[r2SCAN+rVV10] hydroxylated (101) face of α-cristobalite (SiO2) bearing 4.9 Q³ silanols per nm², etch step (*CH2)(*O)2SiF + HF(g) → (*CH2)(*O)SiF2 + *OH (HF breaking the Si-O back bond; CH2 in place of one of the site's O neighbours), 1.63 nm² supercell (remark: charges from the smooth valence density): Bader charge of the reacting O atom at the transition state = -1.57 e, Bader charge of the reacting Si atom at the transition state = 3.15 e, Bader charge of the reacting F atom at the transition state = -0.81 e, Bader charge of the reacting H atom at the transition state = 0.69 e